DFT results

* SrLaVTcO6 (space group Pc): r²SCAN+U formation enthalpy -2.89 eV atom⁻¹
* Cl4 Mo1 Rb2 S1 (space group C2/m, no. 12): r²SCAN+U+rVV10 (remark: the magnetic order is undecided) maximum local magnetic moment 1.60 μ_B, volume magnetization μ_0M 0.00 T, FM stabilisation energy against the most favourable competing order -1 meV per magnetic atom